DFT results

Q: What does TASK give for Al in place of In close to the boundary between an amorphous Al2O3 film and the underlying bixbyite-structure In2O3(001) (in bixbyite In2O3, 6.6 Å from interface 1) (remark: one site in one model; shallow levels aren't counted)?
A: The stable charge with the Fermi level at the VBM of bixbyite In2O3 is 2 e and the stable charge with the Fermi level at the CBM of bixbyite In2O3 is 0.00 e.